First-principles data

Calculations on an O atom (bonded to 2 Ga and 1 Zn at 1.83 to 1.99 Å) in amorphous Ga-Zn-O with Ga:Zn = 1:1 (pristine structure from quench run 4) with LAK on r2SCAN geometries (remark: such values missed their lab check; a learned potential made the glass; the sign means little, as η is near 1) yield a quadrupole coupling C_Q of ¹⁷O of -4.49 MHz.
Calculations on the reaction Zn(PMe3)* + PMe3(g) → Zn(PMe3)2* at the added Zn atom (originally bonded to 5 F) on ZnF<sub>2</sub> (110) with one ZnF<sub>2</sub> unit added (cell area 1.65 nm²) with r2SCAN+rVV10 (remark: not checked against measurements; a state may be metastable) yield a reaction energy of the ligand's uptake of -1.12 eV.